Simulation summary

Task: estimate the r2SCAN result for orthorhombic Li3Zn5Ag6 (Amm2, orthorhombic).
Answer: mean nearest-neighbour (NN) distance of zinc for a coordination number of 14 2.885 Å